Task: estimate the r²SCAN with spin–orbit coupling result for HPC-bismuth sesquioxide.
Answer: 900 K thermoelectric power (TEP) without doping -593 uV/K